DFT results

We ran DFT-r2SCAN on LiYSe₂ in P3m1, #156 and found that its V/N is 25 A^3/atom.